Computed values

Ir(111) slab, initially bare, with S surface coverage of 15.7 atoms per square nanometre, simulation cell with a 0.76 nm² cross-section parallel to the surface by r2SCAN+rVV10 (remark: a rebuilt layer, which a real surface needn't reach; from a provisional projection) -> ICOHP_avg(S–Ir) for introduced S bound to 4 Ir (the highest of them more than 0.6 Å above that S) -3.15 eV, bond order (ICOBI) averaged over the bonds from added S to its Ir neighbours (4 bonded, one or more over 0.6 Å higher than the S) 0.44